Simulation summary

With HSE06, we obtain for KLi3AgNBr2 (R3m) (remark: doubtful: it includes the strain energy of another functional's geometry) a formation energy of -0.8 eV/atom.
With mBEEF, we obtain for L10 NiPd (remark: doubtful) a formation energy of 0.1 eV/atom.